DFT results

formula	space group	system	theory	remark	conduction-band effective mass [m_e]
Ba4N2ClI	R-3m	-	r2SCAN meta-GGA	-	0.58
Pd2YLaO5	Pm	-	WC	-	1.26
Pb4MgS4Se	C2/m	-	DFT-LDA	-	0.20
Mg4Sr4Si3Ge	Pm	-	r2SCAN meta-GGA	doubtful: the gap is so narrow that the bands may be inverted	0.31
CdZn3Be4Se8	P1	-	DFT (PBEsol)	-	0.16
Al2GeSe	I-42d	-	HSE06 hybrid DFT	-	0.36
Li2KCsSe2	P4mm	-	TASK	-	0.37
TlKGeCl5Br	Imm2	-	rev-vdW-DF2	-	0.37
ZrRb2F4Cl2	C2/m	-	TM	-	4.60
AsB3O6	C2	-	DFT-LDA	-	1.25
AlB2P2Sb	P3m1	-	HSE06 hybrid DFT	-	0.35
ZnSiN2	R-3m	under uniaxial strain of +1.6% in the [0001] direction	DFT (PBEsol)	-	0.43
H2AlCl5	P1	-	SG4	-	0.55
TlCs4I4Cl	I4	-	r²SCAN+SOC	-	2.03
Al5As3Se3	Pmm2	-	MS1	doubtful	0.36
GdSeF	P4/nmm	-	r2SCAN meta-GGA	-	0.38
LaAlTa2O8	P2/m	-	TASK	doubtful	1.10
LuSi2NbO8	I-4	-	r²SCAN+rVV10	doubtful	5.80
Mg2Na2AsSb	P4mm	-	r2SCAN meta-GGA	-	0.22
CdLiAgSiS4	I-4	-	DFT (PBEsol)	-	0.25
Au2Rb3Cs3Br4	C2/m	-	TASK	doubtful	1.26
GeHfO4	Cmmm	-	r2SCAN meta-GGA	-	0.37
ZnScInO4	R3m	-	LMBJ	-	0.41
Zn2SrRbKSe4	Cm	-	TASK	-	0.55
Al4Ga3InAs8	R3m	-	HISS	-	0.11
PbTiCa2O6	Fm-3m	-	r2SCAN meta-GGA	-	0.38
AlIrHfCa	F-43m	-	OFR2	-	0.86
RbAlSe2	R-3m	-	DFT (PBEsol)	doubtful: two programs disagree under PBEsol	0.17
AlYF6	Fm-3m	-	r2SCAN meta-GGA	-	0.62
Ga3AlSr4O10	Fmm2	-	r²SCAN+rVV10	-	0.29
BiTlMgCl6	P312	-	rVV10+SOC	doubtful: it relaxed to a cell whose proportions differ from the given one's by over 8%	1.43
Li2KAs	R-3m	-	r2SCAN meta-GGA	-	0.24